- Ba5B3O9F in Cm: PBEsol directionally averaged hole effective mass (harmonic mean) 3.145 m0
- Sr3Sb2O8 in R-3m, under biaxial strain of -1% in the (0001) plane: r2SCAN (remark: doubtful) directionally averaged hole effective mass (harmonic mean) 2.282 m0
- KAlO2 in Pbca, under biaxial strain of -1.6% in the (001) plane: r2SCAN+rVV10 (remark: doubtful) directionally averaged hole effective mass (harmonic mean) 3.210 m0
- Cu4Mg2SiGeS8 in Amm2: PBEsol directionally averaged hole effective mass (harmonic mean) 0.514 m0
- CaZn2O3 in Immm, in the unit cell of SrZn2O3: LDA directionally averaged hole effective mass (harmonic mean) 1.115 m0
- RbAlSe2O8 in P-3m1, at 4 gigapascals: optB88-vdW (remark: doubtful) directionally averaged hole effective mass (harmonic mean) 2.670 m0
- Ge2BiSbS6 in Cm: PBEsol directionally averaged hole effective mass (harmonic mean) 0.370 m0
- MgCdZnPbS4 in I-4: r2SCAN directionally averaged hole effective mass (harmonic mean) 0.895 m0
- CsHgTlCl6 in P312: PBEsol (remark: doubtful) directionally averaged hole effective mass (harmonic mean) 4.335 m0
- ordered ZnSe0.8Te0.2 in R3m: PBEsol directionally averaged hole effective mass (harmonic mean) 0.240 m0
- CH4N2Se in Pnma, in the unit cell of CH4N2S: HSE06+D3 (remark: doubtful) directionally averaged hole effective mass (harmonic mean) 1.009 m0
- InSeO3F in P-1: r2SCAN directionally averaged hole effective mass (harmonic mean) 1.771 m0
- Ga2O3 in Pnma, +2.25% [100] uniaxial strain: r2SCAN+D3(BJ) directionally averaged hole effective mass (harmonic mean) 3.520 m0, strain energy 4.521 meV per atom, uniaxial stress (tension positive) 5.974 GPa
- Li2UO4 in I4/mmm: PBEsol directionally averaged hole effective mass (harmonic mean) 3.460 m0
- 6H-ZnS, uniaxial strain ∥ [11-20]: +3%, transverse dimensions constant: PBEsol directionally averaged hole effective mass (harmonic mean) 0.386 m0, strain energy 6.177 meV per atom, uniaxial stress (tension positive) 3.596 GPa; vs measured: unstrained ZnS (phase not stated): hole mass = 0.57 m_e (weighted average)
- GeAsS3 in C2/m, in the unit cell of SiAsS3: rev-vdW-DF2 directionally averaged hole effective mass (harmonic mean) 1.085 m0, median optical transition energy 3.731 eV
- Cu2NbVO6 in R3, -1.5% uniaxial strain along [0001]: WC (remark: doubtful) directionally averaged hole effective mass (harmonic mean) 2.804 m0
- Mg5ZnSTe5 in P3m1: r2SCAN directionally averaged hole effective mass (harmonic mean) 0.451 m0
- C12H8AgN5O3 in C2: r2SCAN+rVV10 directionally averaged hole effective mass (harmonic mean) 3.870 m0
- In2Se5 in Cc, -1% [100] uniaxial strain: rev-vdW-DF2 directionally averaged hole effective mass (harmonic mean) 0.993 m0, strain energy 0.417 meV per atom, uniaxial stress (tension positive) -0.461 GPa
- Zn2MgSi2O7 in P-421m: PBEsol (remark: doubtful) directionally averaged hole effective mass (harmonic mean) 5.004 m0
- CuSbS2 in R3m: PBEsol directionally averaged hole effective mass (harmonic mean) 0.282 m0
- CaAgTeF in P4/nmm, +0.5% [001] uniaxial strain: PBEsol (remark: doubtful) directionally averaged hole effective mass (harmonic mean) 0.410 m0
- C18H16S2 in P21/c, at 4.5 gigapascals: rVV10 (remark: doubtful) directionally averaged hole effective mass (harmonic mean) 2.626 m0